First-principles data

TiMoC2 (10-11) in #166, top layer half a plane of C, then Mo and, on the other side, top layer half a plane of C, then Ti by r2SCAN meta-GGA → γ_avg 2.53 J/m2, average tensile surface stress (τ11 + τ22)/2 0.7 N/m
Zn3Sb4O6F6 in I-43m, (110) surface, ending in F (out of O2F2) over Zn2F2 and, on the other side, ending in Sb over O2F (out of O2F2) and ZnSb2O2 by r2SCAN meta-GGA → γ_avg 0.56 J/m2, average tensile surface stress (τ11 + τ22)/2 0.5 N/m
L12 CrPt3 (100) in #221, top layer CrPt, then 2 Pt and CrPt and, on the other side, top layer 2 Pt, then CrPt by r2SCAN meta-GGA → γ_avg 2.23 J/m2, average tensile surface stress (τ11 + τ22)/2 1.8 N/m
Tb6FeBi2 in P-62m, (0001) surface, ending in Tb3Fe over Tb3Bi2 and, on the other side, ending in Tb3Bi2 over Tb3Fe by r2SCAN+rVV10 → γ_avg 1.24 J/m2, average tensile surface stress (τ11 + τ22)/2 1.1 N/m
SrPdGe2Si (001) in #107, top layer half a plane of Sr, then Si and, on the other side, top layer half a plane of Sr, then Pd by r2SCAN meta-GGA → γ_avg 1.17 J/m2, average tensile surface stress (τ11 + τ22)/2 -0.1 N/m
YMgAg in P-62m, (0001) surface, ending in Mg3Ag2 over Y3Ag and, on the other side, ending in Y3Ag over Mg3Ag2 by r2SCAN meta-GGA → γ_avg 1.07 J/m2, average tensile surface stress (τ11 + τ22)/2 0.9 N/m
HfGe2O6 in C2/c, (100) surface, ending in O over O and Ge and, on the other side, ending in O over Hf by r2SCAN meta-GGA → γ_avg 0.84 J/m2, position of filled surface states above the valence band edge 0.33 eV, bulk CBM minus lowest unoccupied surface-state energy 0.82 eV, average tensile surface stress (τ11 + τ22)/2 1.8 N/m
Rb3Tm2Cu4Br13 (100) in #201, top layer Rb3Br4 (out of Rb3Br5), then 2 Cu and, on the other side, top layer Br (out of Rb3Br5), then 2 Cu by r2SCAN+rVV10 → γ_avg 0.33 J/m2, position of filled surface states above the valence band edge 0.15 eV, average tensile surface stress (τ11 + τ22)/2 0.3 N/m